Simulation summary

Within r²SCAN+rVV10, a Pca2_1 Hf₀.₅Zr₀.₅O₂(001) ferroelectric capacitor with NbN(110) top and bottom electrodes in short circuit (8 cation planes thick, ordered alloy, rock-salt NbN strained to fit the film, abrupt single-domain model, polarization counted from cubic fluorite, at the interface that the polarization points toward) (remark: not checked against measurements; the film reconstructed here) is found to have an areal density of O(film)–Nb(electrode) contacts of 15.1 per nm², a d_min(O_film–Nb_electrode) of 2.12 Å, a ⟨d⟩ of O(film)–Nb(electrode) contacts of 2.20 Å, an areal density of Zr(film)–N(electrode) contacts of 6.3 per nm², a d_min(Zr_film–N_electrode) of 2.14 Å and a ⟨d⟩ of Zr(film)–N(electrode) contacts of 2.36 Å. a short-circuited thin-film capacitor of (001)-oriented P4mm PbZr₀.₅Ti₀.₅O₃ contacted by the NbO₂ planes of two SrNbO₃(001) electrodes (17 cation planes thick, ending in PbO, ordered alloy, cubic perovskite SrNbO3 strained to fit the film, abrupt single-domain model, at the interface that the polarization points away from) was studied in r²SCAN+rVV10 (remark: not checked against measurements), where its areal density of O(film)–Nb(electrode) contacts equals 6.3 per nm², its d_min(O_film–Nb_electrode) equals 1.87 Å, its ⟨d⟩ of O(film)–Nb(electrode) contacts equals 1.89 Å, its areal density of Pb(film)–Nb(electrode) contacts equals 25.2 per nm², its d_min(Pb_film–Nb_electrode) equals 3.67 Å and its ⟨d⟩ of Pb(film)–Nb(electrode) contacts equals 3.68 Å.